Simulation summary

crystal	space group	case	theory	Drude plasma frequency [eV]
Sc₂SCl₂	P3̄m1, no. 164	wavelength: 633, thickness: 10	PBEsol, from the optical spectrum	3.37